Compound	System	Method	Remark	Result
bare monoclinic-phase HfO2 (-111) substrate	C atom (in C4H10Ga; bonded to 2 H, C and Ga; one of 2 alike) of the adsorbed product of the step GaEt3 → GaEt2* + Et*, surface coverage 0.76 nm⁻²	PBEsol ΔSCF on r2SCAN+rVV10 geometries	not checked against measurements; the product may have lower forms	core-level C 1s binding-energy shift (relative to C bonded to 2 H, C and Ga in gaseous GaEt3) -0.49 eV
AlN(0001) with 0.75 F per top-layer Al atom	C atom (bonded to N and Al of the surface) of reacted CF2 (split into C (on Al and N) and 2 × F (on Al)), surface coverage 1.00 nm⁻²	HSE06 ΔSCF on r2SCAN+rVV10 geometries	not checked against measurements; the slab has an unscreened polarization field; other products may be lower; less sure, as electrons probably drifted into a level that the hole pulls down	core-level C 1s binding-energy shift (relative to C bonded to 2 F in gaseous CF2) -5.32 eV
hydroxylated α-cristobalite SiO2(101) (single silanols, 4.9 OH/nm²)	C atom (in C4H11HfO2; bonded to 3 H and C; one of 2 alike) of the adsorbed product of the step O-Hf(OEt)3* → O-HfH(OEt)2* + MeCH=O (earlier: Hf(OEt)4 monomer binds at O-H and loses OEt as EtOH), surface coverage 0.61 nm⁻²	PBEsol ΔSCF on r2SCAN+rVV10 geometries	not checked against measurements; the product may have lower forms	core-level C 1s binding-energy shift (relative to C bonded to 3 H and C in gaseous Hf(OEt)4) -0.07 eV
SiO2 on the polar planes of SiC (4H polytype)	C atom (bonded to 1 Cl at 1.77 Å and 3 Si at 1.87 to 1.88 Å; bonded to the added Cl; 1.0 Å into the 4H-SiC from the interface at the C face (000-1) of 4H-SiC) at a C dangling bond (backed by three Si) with added Cl (charge 0; 0.1 Å into the 4H-SiC from the interface at the C face (000-1) of 4H-SiC) in a stack	PBEsol ΔSCF on HSE06 geometries	atoms' shifts narrowly missed their lab check; one small model of the interface	core-level C 1s binding-energy shift (relative to the mean line inside the 4H-SiC without the defect) 1.36 eV; initial-state part of the C 1s shift (relative to the mean line inside the 4H-SiC without the defect) 1.12 eV; final-state (screening) part of the C 1s shift (relative to the mean line inside the 4H-SiC without the defect) 0.24 eV
Ru(0001) slab with an ordered (2×2) overlayer of O adatoms in threefold hcp positions (¼ monolayer)	C atom (bonded to 2 H and 2 C; one of 2 alike) of intact adsorbed BuOH, surface coverage 0.99 nm⁻²	RPBE ΔSCF on r2SCAN+rVV10 geometries	not checked against measurements; the hole is probably overscreened in this small cell	core-level C 1s binding-energy shift (relative to C bonded to 2 H and 2 C in gaseous BuOH, a mean over 2 such atoms, after adding the adsorbate-free surface's work function) -0.67 eV